Task: estimate the MGGAC result for tetragonal HfZrIr2Co2Pb2 in P-4m2.
Answer: magnetic moment 0.50 μB per atom

Task: estimate the DFT (PBEsol) result for tetragonal BaMgBiF (barium magnesium bismuth fluoride) in P4/nmm.
Answer: formation energy -1.88 eV per atom

Task: estimate the PET-OMAD-S (machine-learned potential) result for In2Ge2O7 in Fd-3m (-0.75% biaxial strain in the (111) plane).
Answer: energy relative to the unstrained cell 1.050 meV/atom and mean in-plane stress, positive in tension -2.148 GPa

Task: estimate the DFT (PBEsol) result for trigonal AuCuIn2Si4 (gold copper indium silicide) in P3m1.
Answer: computed band gap 0.00 eV

Q: What does rVV10 give for Co2Ga2Se5 in P-3m1 (at 4.5 GPa)?
A: The lattice constant a is 3.694 Å, the lattice constant c is 15.15 Å, the density is 6.047 g/cm³, the mean distance to the nearest neighbour is 2.423 Å, the shortest distance from Co to its first shell of neighbours is 2.372 Å and the longest distance from Co to its first shell of neighbours is 2.613 Å.

Task: estimate the v2-sregTM result for CrSn2O6 in P42/mnm (-2.4% uniaxial strain along [110]).
Answer: computed band gap 0.37 eV

Q: What does DD-RSH-CAM give for monoclinic Mg3SnSi2O8 in C2/m (-2% (100) biaxial strain)?
A: The computed band gap is 4.27 eV.

Q: What does HSE06 hybrid DFT give for hexagonal UPt4B (uranium platinum boride) in P6/mmm (+1% (11-20) biaxial strain)?
A: The computed band gap is 0.00 eV.